Simulation summary

DFT (LDA) gives Zr$_2$Tl$_3$Al$_3$ (P$\bar{4}$m2) a N(E) within ~0.2 eV of E$_F$ of 0.498 states/eV per atom. DFT-PBE gives LiBSe$_2$ (P3m1) (remark: without LO-TO splitting) a maximum zone-center phonon frequency (no LO-TO splitting) of 756 cm-1. PW91 predicts that cubic CsPbBr$_3$ (Pm$\bar{3}$m) (uniaxial strain ∥ [111]: -0.8%) has a calculated E$_g$^dir of 1.691 eV. PET-OMat-S (machine-learned potential) gives Ti$_2$TaC$_2$N (I4mm) a ΔE$_f$ of -1.12 eV/atom. DFT-PBE predicts that W$_3$Fe$_2$C (P4$_1$32) has a net magnetization of 0.66 μB per atom. DFT-PBE predicts that YInSnMoS$_8$ (I$\bar{4}$m2) (at p = 4.5 GPa) (remark: doubtful) has a N(E) within ~0.4 eV of E$_F$ of 0.134 states/eV per atom. MACE-MPA-0 (machine-learned potential) gives CoRu3Ge2Si2 (Pm) (remark: without LO-TO splitting) a maximum zone-center phonon frequency (no LO-TO splitting) of 339 cm-1. rSCAN predicts that VW$_2$N$_3$ (P$\bar{6}$m2) has a volume per atom of 9.7 Å³ per atom. Stillinger-Weber (force field) gives Cd4S3Se (P3m1) (-1.5% biaxial strain in the (0001) plane) an E(ε) − E(0) of 4.810 meV/atom and a direction-averaged in-plane stress σ$_{ip}$ (positive for tension) of -2.058 GPa. GW (G0W0@LDA) predicts that ordered K0.5Li0.5HS (P-4m2) (at p = 8 GPa) has a calculated E$_g$^dir of 4.436 eV. Tersoff (force field) gives Ge$_3$Si$_5$ (Amm2) (remark: without LO-TO splitting) a maximum zone-center phonon frequency (no LO-TO splitting) of 506 cm-1. SCAN predicts that Sn2Pb3CGe4 (Imm2) (remark: doubtful: it includes the strain energy of another functional's geometry) has a ΔE$_f$ of 0.45 eV/atom.